DFT results

PET-MAD-S 1.6 (machine-learned potential) gives orthorhombic Si6C3Sn2Ge (No. 42) an isotropic aggregate V_S of 3.789 km s⁻¹ and a Debye temperature (elastic) of 480.9 K.

HISS gives cubic Al4P3N (No. 221) an isotropic aggregate V_S of 5.398 km s⁻¹ and a Debye temperature (elastic) of 738.7 K.

PET-OMat-S (machine-learned potential) gives orthorhombic ZrTiPd (No. 63) an isotropic aggregate V_S of 2.318 km s⁻¹ and a Debye temperature (elastic) of 294.8 K.

PET-OMat-S (machine-learned potential) predicts that orthorhombic Ca6Cu2AuBi3 (No. 71) has an isotropic aggregate V_S of 1.831 km s⁻¹ and a Debye temperature (elastic) of 201.2 K.

DFT-PBEsol gives orthorhombic Ta2AlSn3 (No. 42) an isotropic aggregate V_S of 2.255 km s⁻¹ and a Debye temperature (elastic) of 268.8 K.

MACE-MPA-0 (machine-learned potential) gives orthorhombic Mg3Mn2FePt6 (No. 65) (remark: not the ground state) an isotropic aggregate V_S of 2.109 km s⁻¹ and a Debye temperature (elastic) of 283.8 K.

DFT-PBEsol predicts that orthorhombic InAl3P3Sb (No. 25) has an isotropic aggregate V_S of 3.188 km s⁻¹ and a Debye temperature (elastic) of 368.8 K.

PET-OMat-S (machine-learned potential) predicts that orthorhombic BaSrRh2Co2As4 (No. 21) has an isotropic aggregate V_S of 1.988 km s⁻¹ and a Debye temperature (elastic) of 243.2 K.